DFT results

formula  system  functional  remark  result
free-standing (001) slab of polar orthorhombic (Pca21) Hf0.5Zr0.5O2 with 6 cation layers  polar axis c, Hf and Zr in alternate planes, with 2 × (O replaced by NH) on each face per 26 Å² cell, faces named by its polarization as cut  one-shot HSE06 on r2SCAN+rVV10 orbitals and geometries  not checked against measurements; the film left that phase as it relaxed, and what it became depends on the search; sensitive to the arrangement of H; the k-mesh can miss a band edge  electron affinity (polarization's positive face) 1.09 eV; electron affinity (polarization's negative face) 1.09 eV
a free-standing (001) film of 6 cation layers cut from tetragonal (P42/nmc) HfO2  indexed on a 3.6 × 3.6 × 5.2 Å cell, with 1 NH3 taken up on each face per 25 Å² cell  r2SCAN+rVV10  not checked against measurements; the lowest empty level may be a vacuum state; the film left that phase as it relaxed, and what it became depends on the search; sensitive to the arrangement of H; the k-mesh can miss a band edge  electron affinity (mean of both faces) 0.54 eV; theoretical band gap (counting any surface states) 4.76 eV